Simulation summary

Task: estimate the PET-OMAD-S+D3(BJ) (machine-learned potential) result for triclinic ordered Mg0.5Hg0.5GeAs1.5P0.5 (P1).
Answer: ΔHf -0.07 eV atom⁻¹

Task: estimate the DFT (PBEsol) result for monoclinic InKS (P2_1/m) (+3% biaxial strain parallel to (001)).
Answer: strain energy 3.992 meV/atom and average in-plane stress (tensile positive) 0.697 GPa

Q: What does HSEsol give for orthorhombic AgPd2Pt2Sr (Imm2)?
A: The theoretical band-gap energy is 0.00 eV.

Q: What does DFT (PBEsol) give for RbCdIrBrCl5 (P1)?
A: The Hill-averaged shear modulus GH is 6.45 GPa, the Hill Young's modulus EH is 17.22 GPa, the Γ-point frequency of the computational cell's topmost phonon branch is 325.5 cm^-1, the alloy formation enthalpy from the P312 parent compounds RbCdIrCl6 and RbCdIrBr6 is -0.458 meV/atom, the Poisson's ratio (Voigt–Reuss–Hill average) is 0.335 and the longitudinal sound speed in the polycrystalline material is 2.551 km s⁻¹.

Q: What does MACE-MPA-0 (machine-learned potential) give for trigonal Ge4SiSn7 (P3m1) (+2.4% biaxial strain parallel to (0001))?
A: The strain energy is 7.653 meV/atom and the average in-plane stress (tensile positive) is 1.640 GPa.

Task: estimate the HSE06 hybrid DFT result for monoclinic CaPb2SnTe4 (P2/m).
Answer: theoretical band-gap energy 0.89 eV

Task: estimate the r2SCAN meta-GGA result for orthorhombic AgCaCuSi2 (F222) (remark: doubtful: the k-mesh, or the interpolation on it, may be too coarse).
Answer: lattice parameter a 5.844 Å and lattice constant b 5.879 Å

Q: What does RS-DDH give for rhombohedral BCl2CsO3Zn2 (R32) (-1% biaxial strain parallel to (0001))?
A: The theoretical minimum vertical band gap is 8.082 eV.

Task: estimate the SG4 result for hexagonal CuLiS (P-6m2).
Answer: bulk modulus K 61 GPa

Task: estimate the HISS+SOC result for tetragonal Na2SnTe4Zn (I-4).
Answer: theoretical minimum vertical band gap 2.154 eV and hole eff. mass (directional harmonic avg.) 0.397 m_e

Q: What does r2SCAN meta-GGA give for tetragonal IrNi2PtSi2 (P4mm) (remark: without LO-TO splitting)?
A: The highest phonon wavenumber at q = 0 (without LO–TO splitting) is 455 cm^-1.

Q: What does HSE06 hybrid DFT give for tetragonal HgNa2Se4Si (I-42m)?
A: The volume is 28.3 Å^3/atom.

Q: What does SevenNet-0 (machine-learned potential) give for tetragonal ordered TaVGe0.5Si0.5 (P4mm)?
A: The lowest zone-centre optic mode frequency (negative when imaginary) is 76.36 cm^-1.

Q: What does SG4 give for tetragonal Nb5Sb2Ti (P-4m2)?
A: The electronic DOS in a window of about ±0.2 eV centered on the Fermi energy is 0.970 states/eV per atom.

Q: What does HSE06 hybrid DFT give for tetragonal AgAu2In2Sn (P-4m2) (-1.5% biaxial strain parallel to (001))?
A: The volume is 23.2 Å^3/atom.

Task: estimate the r2SCAN meta-GGA result for Pb3Ge2Se2Te3 (Imm2).
Answer: lowest zone-centre optic mode frequency (negative when imaginary) -112.8 cm^-1